DFT results

formula; symmetry; system; method; remark; result
CH3CH2OH* dissociation to CH3CHOH* + H* on PF3/Ir(111) with 2.9 PF3 species/nm²; -; 1.03 nm² surface supercell; RPBE//rev-vdW-DF2; any barrier to entering the layer is left out; transition-state energy referenced to the vapour-phase reactant 0.85 eV
silver adatom on ruthenium (10-10); -; -; DFT-PBEsol; -; "adatom–Ru bond length (shortest) at the lowest-barrier diffusion transition state 2.52 Å; Δz from the clean surface's topmost atom, at the saddle point of the hop with the lowest activation energy 1.77 Å; Bader charge in the transition state (TS) of the easiest hop 0.00 e; absolute Hirshfeld spin moment of the adatom at the saddle point of the easiest hop 0.00 μ_B"
α-quartz SiO2; P3_221; carbon-potassium pair (C_O–K_i), charge 0, spin 1/2, about C1 symmetry, nucleus: Si with 3 O at 1.61 to 1.65 Å and 1 C at 1.84 Å, part of the defect, 1.84 Å from the atom with the most spin; DFT-HSE06; the isotropic part lacks core polarization; "weakest principal silicon-29 hyperfine coupling 41.1 MHz; ²⁹Si hyperfine parameter A2 (principal values ordered by magnitude) 45.2 MHz; silicon-29 hyperfine interaction along the principal axis of strongest coupling 47.0 MHz"
HfO2(-111) (monoclinic, hydroxylated, terminal OH 2.3/nm², bridging OH 2.3/nm²); -; band of the Si-C stretch of CH2 bonded to C and Si (one mode per cell) at the reacting site after the step O-H* + Si(nPr)Cl3 → O-Si(nPr)Cl2* + HCl, 1.3 nm² supercell; DFT-PBEsol; the product may have lower forms; d_avg of the bonds involved in the stretching mode 1.895 Å